F_O in amorphous Ga-Zn oxide (Ga:Zn = 5:1), site: O, original bonds: O–Ga 1.81 Å, O–Ga 1.84 Å, O–Zn 2.08 Å by DFT-HSE06 (remark: a learned potential made the glass; not checked against measurements; one site in one model) -> trap depth E_c − E_t (+1/-1) -0.09 eV
O vacancy close to the interface of a HfO₂/SiO₂ gate stack on Si₀.₇₅Ge₀.₂₅(001) biaxially strained to match Si, 0.7 Å into the amorphous SiO2 from interface 1, the upper (001) face of Si0.75Ge0.25 against SiO2, total charge +1, reaction: among the atoms of Si-H-Si, a step that breaks Si-H and forms Si-Si and O-H by r2SCAN + transition-state theory with a kT/h prefactor (remark: one path at one site in one model; a more direct path may be much lower; not checked against measurements) -> log10(k_forward [s⁻¹]), ZPE included, at 125 °C -15.6, log10(k_forward [s⁻¹]), ZPE included, at 400 °C -3.7